Al6Fe4MnRe (space group #12) was studied in PET-OMat-S (machine-learned potential) (remark: doubtful: the cell and its end members may not have kept one structure), where its alloy formation enthalpy from the Cmmm parent compounds MnFe2Al3 and ReFe2Al3 equals -2.795 meV per atom.